{"compound": "stannite Cu2CdSnS4", "space_group": "No. 121", "system": "Ge substituting for S (Ge_{S}), 1 in every 16 substituted", "method": "DFT (PBEsol)", "remark": "doubtful: it includes the strain energy of another functional's geometry", "substitution energy [eV]": 2.37}
{"compound": "Zr4WZn3", "space_group": "P4/mmm", "method": "MACE-MPA-0 (machine-learned potential)", "shear modulus (Hill average) [GPa]": 55.28, "Young's modulus (Hill average) [GPa]": 143.0, "elastic constant C11 [GPa]": 188.1, "elastic constant C12 [GPa]": 104.1, "elastic constant C13 [GPa]": 83.00, "elastic constant C33 [GPa]": 141.9}